Simulation summary

## potassium hexafluorotantalate(V) (KTaF6) [Fm-3m], lattice parameters set to RbTaF6 values
r²SCAN results
remark: doubtful: two programs disagree under PBEsol
mean K-site bond distance (CN = 6): 2.807 Å

## K2TlInI4 [P2/m]
r²SCAN results
mean K-site bond distance (CN = 6): 3.536 Å

## K3CrMo2O6 [C2/m]
GGA-PBEsol results
remark: not the ground state
mean K-site bond distance (CN = 6): 2.576 Å